Computed values

KTlTe (space group Pnma), (111) surface by r2SCAN+rVV10 (remark: perhaps lowered by a distortion) → surface energy 0.32 J/m²
NiCuAl3Ge (space group R3m), (01-12) surface, no spin by DFT-r2SCAN → surface energy 1.37 J/m²
Zr3Te4 (space group R3m), (0001) surface by r2SCAN+rVV10 → surface energy 0.19 J/m²
CsGaSb2 (space group Pna2_1), (100) face by r2SCAN+rVV10 → surface energy 0.26 J/m²
CsSnBi (space group Imm2), (100) face by DFT-r2SCAN → surface energy 0.17 J/m²
Ca4HfTi3Si4O20 (space group P-1), (11-1) face by DFT-r2SCAN → surface energy 0.82 J/m²
Mo3Ir (space group Pm-3n), (111) surface by DFT-PBEsol → surface energy 3.23 J/m²
Ca6La6ScGa12Hf6SbO48 (space group R-3), (10-11) face by DFT-r2SCAN (remark: may be polar) → surface energy 1.49 J/m²
Pt4Ge3Sb2Te3 (space group R3), (2-1-13) face by r2SCAN+rVV10 (remark: may be polar) → surface energy 1.25 J/m²
Sc4O5F2 (space group I4cm), (110) face by DFT-r2SCAN → surface energy 1.21 J/m²
TlYTe4 (space group I4/mcm), (001) face by DFT-r2SCAN → surface energy 0.15 J/m²
NaVO3 (space group R-3), (10-14) face by r2SCAN+rVV10 → surface energy 0.58 J/m²
Y7In2CN4 (space group P-3m1), (10-12) face by DFT-r2SCAN → surface energy 1.05 J/m²
CrVO2(OH)2 (space group C2/m), (100) face by r2SCAN+rVV10 → surface energy 0.69 J/m²
ZnGa6SiAs8 (space group F-43m), (100) face by DFT-r2SCAN → surface energy 0.93 J/m²
V6ON5 (space group P-62m), (0001) face by DFT-PBEsol → surface energy 4.36 J/m²
w-BN (space group P63mc), (21-30) surface by r2SCAN+rVV10 → surface energy 2.68 J/m²
SiCO4 (space group I-4), (112) face by r2SCAN+rVV10 → surface energy 1.34 J/m²
K2MnV2O7 (space group P4_2/mnm), (101) face by r2SCAN+rVV10 → surface energy 0.59 J/m²
Na2NbSe3 (space group C2/m), (131) surface by r2SCAN+rVV10 → surface energy 0.45 J/m²
Mn3Co3Ge2P (space group P-62m), (10-11) surface by DFT-r2SCAN → surface energy 1.53 J/m²
RuTeSe (space group P2_13), (201) face by DFT-r2SCAN → surface energy 1.23 J/m²
Ca4LaBiTa2O12 (space group P1), (01-1) face by DFT-r2SCAN → surface energy 1.15 J/m²
Sc4CO3 (space group R-3m), (01-15) face by DFT-r2SCAN → surface energy 1.33 J/m²
HfSnO3 (space group R3m), (11-20) face by DFT-r2SCAN → surface energy 0.91 J/m²
ordered Hg0.25Cd0.75Se (space group Pmn2_1), (110) face by r2SCAN+rVV10 → surface energy 0.38 J/m²
Nb13Ge3 (space group Fm-3), (312) surface by DFT-r2SCAN → surface energy 2.36 J/m²
TaMoRe2 (space group Fm-3m), (331) surface by DFT-r2SCAN → surface energy 3.28 J/m²
CaAs2O6 (space group P-31m), (10-12) surface by r2SCAN+rVV10 → surface energy 1.13 J/m²
Zn4SbAsI2 (space group I-42m), (001) face by r2SCAN+rVV10 (remark: may be polar) → surface energy 0.79 J/m²
CaIn2O4 (space group Fd-3m), (331) surface by DFT-r2SCAN (remark: may be polar) → surface energy 1.44 J/m²
LuMg2S3 (space group P-3m1), (10-11) face by DFT-r2SCAN → surface energy 0.63 J/m²